| Crystal | Space group | Functional | V/N [Å³/atom] |
|---|---|---|---|
| monoclinic Cu2CdGeSeS3 | Cm | r²SCAN | 20.6 |
| La2AlInSe4 | Pm | GGA-PBEsol | 24.8 |
| monoclinic CsKLi2TiSe4 | P2 | HSE06 | 29.7 |
| tetragonal RhCo | I41/amd | MACE-MPA-0 (machine-learned potential) | 12.8 |
| triclinic Be2Sn2P2BiSb | P1 | MACE-MPA-0 (machine-learned potential) | 24.3 |
| Mg3CTe | Pm-3m | revTPSS | 18.0 |
| rhombohedral BaSrPdAl | R3m | GGA-PBEsol | 34.9 |
| orthorhombic MgB2C2 | Pnnm | GGA-PBEsol | 9.2 |
| tetragonal SrLiCuO2 | P-4m2 | HSE06 | 14.3 |
| Ag3SnSb | P21/m | PET-OMat-S (machine-learned potential) | 22.1 |
| FeNi6 | Immm | SevenNet-0 (machine-learned potential) | 10.9 |
| GaAlP2 | R-3m | SG4 | 20.4 |